Simulation summary

Formula  System  Theory  Result
RhF₅ + SiCl₃F abstraction channel of the gas-phase RhF₆ + SiCl₃ reaction  -  ωB97X-D3(BJ)  Hirshfeld charge on the Rh in the first product 0.99 e; Si-F distance (new bond in the second product) 1.58 Å; Si-F Mayer bond order (new bond in the second product) 1.18; Hirshfeld charge on the Si in the second product 0.42 e
gas-phase abstraction Rh(C2H4)2(acac) + O → Rh(CH3C(O)CHC(CH2)O)(C2H4)2 + OH  acac: acetylacetonate  ωB97X-D3(BJ)  Hirshfeld charge on the Rh in the first product 0.36 e; O-H distance (new bond in the second product) 0.98 Å; O-H Mayer bond order (new bond in the second product) 0.99; Hirshfeld charge on the O in the second product -0.17 e